Compound	Symmetry	Method	Formation energy per atom [eV per atom]
orthorhombic KScHf2O6	#38	revPBE	-3.0
orthorhombic Ti3Mo3Al4	#38	PET-MAD-S 1.6 (machine-learned potential)	-0.3